Simulation summary

compound; system; functional; remark; smallest of the three pseudocubic lattice parameters [angstrom]; median of the three pseudocubic lattice parameters [angstrom]; longest pseudocubic lattice constant [angstrom]
t-phase HfO2 (space group P42/nmc) with 3.12 cation% Gd and 3.12 cation% Ta; stress-free, one quasi-random Hf30GdTaO64 cell; r2SCAN+rVV10; not checked against measurements; 5.057; 5.061; 5.188
polar o-ZrO2 with 3.12% of the cations replaced by Sr and 1.56% of the O sites left vacant as compensation; clamped to the polar phase's (001) plane at +2% biaxial strain, in its own lowest orientation, one quasi-random Zr31SrO63 cell; r2SCAN+rVV10; not checked against measurements; 5.010; 5.167; 5.387
(Y,Sc):Hf0.5Zr0.5O2, tetragonal P42/nmc, 6.25% Y plus 6.25% Sc cation-site substitution with compensating vacancies on 3.12% of O sites; stress-free, one quasi-random Hf14Zr14Y2Sc2O62 cell; GGA-PBEsol; not checked against measurements; 5.078; 5.078; 5.131
antipolar orthorhombic (Pbca) HfO2 with Si on 6.25% of the cation sites and uncompensated vacancies on 3.12% of the O sites; stress-free, one quasi-random Hf30Si2O62 cell; GGA-PBEsol; not checked against measurements; 4.970; 5.048; 5.193
tetragonal (P42/nmc) ZrO2:Li with Li at a cation-site fraction of 6.25% and compensating V_O at an O-site fraction of 4.69%; stress-free, one quasi-random Zr30Li2O61 cell; HSE; "not checked against measurements; the tetragonal cell is distorted, and is tetragonal only on average"; 5.092; 5.095; 5.146
tetragonal (P42/nmc) HfO2 with Si on 6.25% of the cation sites; clamped to the polar phase's (001) plane at -3% biaxial strain, in its own lowest orientation, one quasi-random Hf30Si2O64 cell; r2SCAN+rVV10; "not checked against measurements; the tetragonal cell is distorted, and is tetragonal only on average"; 4.838; 5.112; 5.264
Hf0.5Zr0.5O2, tetragonal, S.G. P42/nmc; stress-free, one quasi-random Hf16Zr16O64 cell; r2SCAN+rVV10; -; 5.064; 5.064; 5.190
Hf0.5Zr0.5O2 with the monoclinic P21/c structure, Mg acceptors on 3.12% of the cation sublattice, O-site vacancies (1.56%) providing charge compensation; clamped to the polar phase's (001) plane at +3% biaxial strain, in its own lowest orientation, one quasi-random Zr16Hf15MgO63 cell; r²SCAN; not checked against measurements; 5.110; 5.201; 5.416